DFT results

TiTa2Si2 (space group P4/mbm) by MACE-MPA-0 (machine-learned potential) -> G_VRH 124.3 GPa, Young's modulus E in the Hill approximation 309.7 GPa, single-crystal elastic constant C11 325.2 GPa, single-crystal elastic constant C12 118.1 GPa, single-crystal elastic constant C13 151.4 GPa, single-crystal elastic constant C33 335.2 GPa
B4P3Bi (space group I-42m) by GFN1-xTB (tight binding) -> G_VRH 113.1 GPa, Young's modulus E in the Hill approximation 268.2 GPa, single-crystal elastic constant C11 260.2 GPa, single-crystal elastic constant C12 81.98 GPa, single-crystal elastic constant C13 84.78 GPa, single-crystal elastic constant C33 258.9 GPa
Fe4CoSe8 (space group C2/m) by PET-OMat-S (machine-learned potential) -> G_VRH 39.53 GPa, Young's modulus E in the Hill approximation 98.82 GPa, Poisson's ratio from the Hill-averaged bulk and shear moduli 0.250, polycrystalline P-wave velocity 4.181 km s⁻¹, S-wave velocity of the polycrystalline material 2.414 km s⁻¹, elastic Debye temperature θD 309.0 K
CoCu3 (space group Pmmn) by EAM (force field) (remark: not the ground state) -> G_VRH 52.96 GPa, Young's modulus E in the Hill approximation 140.2 GPa, Poisson's ratio from the Hill-averaged bulk and shear moduli 0.323, polycrystalline P-wave velocity 4.797 km s⁻¹, S-wave velocity of the polycrystalline material 2.451 km s⁻¹, elastic Debye temperature θD 359.6 K
InGa3AsBi3 (space group Amm2, orthorhombic), in the InGa3AsSb3 lattice by DFT (PBEsol) -> G_VRH 18.09 GPa, Young's modulus E in the Hill approximation 49.54 GPa, Poisson's ratio from the Hill-averaged bulk and shear moduli 0.369, polycrystalline P-wave velocity 3.416 km s⁻¹, S-wave velocity of the polycrystalline material 1.556 km s⁻¹, elastic Debye temperature θD 171.0 K
half-Heusler ZrNiSn (space group F-43m) by DFT (r2SCAN) -> G_VRH 80.69 GPa, Young's modulus E in the Hill approximation 201.0 GPa, single-crystal elastic constant C11 255.9 GPa, single-crystal elastic constant C12 69.71 GPa, single-crystal elastic constant C44 73.33 GPa [experimental value: shear modulus = 85 GPa (half-Heusler, isotropic polycrystal, printed as c44, RUS), Young's modulus = 214 GPa (half-Heusler, polycrystal, RUS)]
Pt2Nb5 (space group I4/mmm, tetragonal) by MACE-MPA-0 (machine-learned potential) -> G_VRH 57.25 GPa, Young's modulus E in the Hill approximation 156.3 GPa, single-crystal elastic constant C11 282.2 GPa, single-crystal elastic constant C12 166.5 GPa, single-crystal elastic constant C13 137.3 GPa, single-crystal elastic constant C33 294.5 GPa
C12H10Cl2CdN2O4 (space group P-1, triclinic) by SevenNet-l3i5+D3(BJ) (machine-learned potential) -> G_VRH 7.12 GPa, Young's modulus E in the Hill approximation 19.06 GPa, Poisson's ratio from the Hill-averaged bulk and shear moduli 0.339
VZr3 (space group Cmcm, orthorhombic) by PET-OMat-S (machine-learned potential) -> G_VRH 23.77 GPa, Young's modulus E in the Hill approximation 65.51 GPa, Poisson's ratio from the Hill-averaged bulk and shear moduli 0.378, polycrystalline P-wave velocity 4.338 km s⁻¹, S-wave velocity of the polycrystalline material 1.923 km s⁻¹, elastic Debye temperature θD 234.3 K
ZrGeO4 (space group Cmmm, orthorhombic) by SevenNet-0 (machine-learned potential) -> G_VRH 96.62 GPa, Young's modulus E in the Hill approximation 248.9 GPa, Poisson's ratio from the Hill-averaged bulk and shear moduli 0.288, polycrystalline P-wave velocity 7.695 km s⁻¹, S-wave velocity of the polycrystalline material 4.197 km s⁻¹, elastic Debye temperature θD 617.5 K
Nb2Ag2MgBaO8 (space group P-3, trigonal), in the BaMgAg2As2O8 lattice by DFT (PBEsol) -> G_VRH 28.79 GPa, Young's modulus E in the Hill approximation 79.92 GPa, single-crystal elastic constant C11 186.1 GPa, single-crystal elastic constant C12 144.7 GPa, single-crystal elastic constant C13 74.57 GPa
TiTaNbCo (space group F-43m) by MACE-MPA-0 (machine-learned potential) -> G_VRH 59.32 GPa, Young's modulus E in the Hill approximation 161.9 GPa, single-crystal elastic constant C11 309.5 GPa, single-crystal elastic constant C12 145.0 GPa, single-crystal elastic constant C44 47.56 GPa, Poisson's ratio from the Hill-averaged bulk and shear moduli 0.365
SnCaCl6 (space group R-3, rhombohedral), in the CaTiCl6 lattice by DFT (r2SCAN) -> G_VRH 15.79 GPa, Young's modulus E in the Hill approximation 40.61 GPa, single-crystal elastic constant C11 50.19 GPa, single-crystal elastic constant C12 16.90 GPa, single-crystal elastic constant C13 24.27 GPa
LiSr2CuO4 (space group P4/mmm), on the lattice of LiSr2AgO4 by vdW-DF2 -> G_VRH 24.69 GPa, Young's modulus E in the Hill approximation 66.01 GPa, single-crystal elastic constant C11 180.1 GPa, single-crystal elastic constant C12 11.58 GPa, single-crystal elastic constant C13 19.40 GPa, single-crystal elastic constant C33 147.2 GPa
Sn2FeMgO6 (space group R3, rhombohedral) by SevenNet-l3i5 (machine-learned potential) -> G_VRH 47.91 GPa, Young's modulus E in the Hill approximation 128.3 GPa, single-crystal elastic constant C11 236.7 GPa, single-crystal elastic constant C12 119.6 GPa, single-crystal elastic constant C13 81.12 GPa, single-crystal elastic constant C33 183.2 GPa
InCd2AgSe4 (space group Cm, monoclinic) by PET-OMAD-S (machine-learned potential) -> G_VRH 14.07 GPa, Young's modulus E in the Hill approximation 38.49 GPa, Poisson's ratio from the Hill-averaged bulk and shear moduli 0.368, polycrystalline P-wave velocity 3.430 km s⁻¹, S-wave velocity of the polycrystalline material 1.569 km s⁻¹, elastic Debye temperature θD 173.9 K
ordered ScTe0.5S0.5 (space group R-3m, rhombohedral) by PET-OMat-S (machine-learned potential) -> G_VRH 42.61 GPa, Young's modulus E in the Hill approximation 108.3 GPa, single-crystal elastic constant C11 128.3 GPa, single-crystal elastic constant C12 45.94 GPa, single-crystal elastic constant C13 56.40 GPa, single-crystal elastic constant C33 136.4 GPa
Y2SrH8 (space group P4/mmm, tetragonal) by SevenNet-l3i5 (machine-learned potential) -> G_VRH 22.54 GPa, Young's modulus E in the Hill approximation 57.18 GPa, single-crystal elastic constant C11 61.24 GPa, single-crystal elastic constant C12 35.41 GPa, single-crystal elastic constant C13 22.97 GPa, single-crystal elastic constant C33 86.15 GPa
In3MgLa4 (space group R-3m, rhombohedral) by PET-OMat-S (machine-learned potential) -> G_VRH 17.52 GPa, Young's modulus E in the Hill approximation 46.22 GPa, single-crystal elastic constant C11 79.31 GPa, single-crystal elastic constant C12 30.63 GPa, single-crystal elastic constant C13 18.58 GPa, single-crystal elastic constant C33 89.41 GPa
Na2TiN2 (space group P-3m1), on the lattice of Cu2TiN2 by PET-MAD-S 1.6 (machine-learned potential) (remark: doubtful: the result may have an error that comes from the set-up or the analysis) -> G_VRH 50.61 GPa, Young's modulus E in the Hill approximation 128.8 GPa, single-crystal elastic constant C11 382.4 GPa, single-crystal elastic constant C12 154.7 GPa, single-crystal elastic constant C13 94.90 GPa, single-crystal elastic constant C33 43.96 GPa
AlZn3Pd4 (space group I4/mmm, tetragonal) by MACE-MPA-0 (machine-learned potential) (remark: doubtful: it relaxed to a cell whose proportions differ from the given one's by over 8%) -> G_VRH 25.49 GPa, Young's modulus E in the Hill approximation 71.85 GPa, single-crystal elastic constant C11 205.7 GPa, single-crystal elastic constant C12 59.69 GPa, single-crystal elastic constant C13 131.1 GPa, single-crystal elastic constant C33 132.7 GPa
CoAlWTi3 (space group Amm2, orthorhombic) by PET-OMat-S (machine-learned potential) -> G_VRH 60.38 GPa, Young's modulus E in the Hill approximation 158.2 GPa, Poisson's ratio from the Hill-averaged bulk and shear moduli 0.310, polycrystalline P-wave velocity 5.404 km s⁻¹, S-wave velocity of the polycrystalline material 2.836 km s⁻¹, elastic Debye temperature θD 380.9 K
SnCdCu2SeTe3 (space group P1, triclinic) by MACE-MPA-0 (machine-learned potential) -> G_VRH 15.40 GPa, Young's modulus E in the Hill approximation 41.21 GPa, highest Γ-point phonon frequency of the simulation cell 183.6 cm⁻¹, energy relative to the ordered Cm structure 2.661 meV atom⁻¹, Poisson's ratio from the Hill-averaged bulk and shear moduli 0.338, polycrystalline P-wave velocity 3.314 km s⁻¹
MgPb4Se3Te2 (space group R-3m, rhombohedral) by PET-OMat-S (machine-learned potential) -> G_VRH 20.71 GPa, Young's modulus E in the Hill approximation 53.73 GPa, single-crystal elastic constant C11 64.28 GPa, single-crystal elastic constant C12 30.65 GPa, single-crystal elastic constant C13 34.42 GPa, single-crystal elastic constant C33 70.09 GPa